compound	case	theory	remark	ΔG‡ component at 25 °C from the electronic energy in vacuum [kJ mol⁻¹]	contribution of implicit solvation to the free energy of activation at 25 °C [kJ mol⁻¹]	ΔZPVE term in ΔG‡ (25 °C) [kJ mol⁻¹]	ΔH‡_thermal (25 °C, excl. ZPE) [kJ mol⁻¹]	entropy term (-TΔS) of the free energy barrier at 25 °C [kJ mol⁻¹]
the aqueous cleavage of the Nb-O bond of NbO(OH)2-ONbO(OH)2 (a cluster model of Nb2O5) by HF with H3O⁺	3 further explicit waters, etchant at 1 mol/L, its parts already together, a path on which the metal first binds the new group	ωB97M-V/SMD//B3LYP-D4	this method missed its lab check; the metal has fewer neighbors than in many solids, so may react far more easily than its film; the metal may hold too few waters; ωB97M-V's barriers on metals are below measured ones; forms with a further bridge, which can be much lower, were left out	92.7	-45.7	-8.4	2.3	-7.5
splitting of the silicon–hydrogen bond of SiH2(SiH3)–H (a cluster mimicking silicon) by HF dissolved in water	direct mechanism with no adduct intermediate, 3 additional explicit waters, etchant concentration 1 mol/L	ωB97M-V/SMD//B3LYP-D4	this method missed its lab check	68.2	-23.0	-1.2	-0.1	45.6
water attack on cluster-modeled SiO2 (SiF3-OSiF3) with Si-O bond rupture in aqueous solution	associative mechanism, in pure water, 3 extra water molecules treated explicitly	ωB97M-V/SMD//B3LYP-D4	this method missed its lab check	20.2	32.7	-15.6	1.7	-6.1
Zn–O cleavage by HCl(aq) in Zn(OH)(H2O)2–OGa(OH)2(H2O) (In, Ga, Zn or Sn oxide model cluster, e.g. for IGZO or ITO)	route starting with metal binding of the new group, in 1 M pre-associated etchant with 3 extra explicit solvent waters	ωB97M-V/SMD//B3LYP-D4	this method missed its lab check; the metal has fewer neighbors than in many solids, so may react far more easily than its film; the metal may hold too few waters; ωB97M-V's barriers on metals are below measured ones; forms with a further bridge, which can be much lower, were left out	37.6	-21.2	-0.2	-1.4	4.0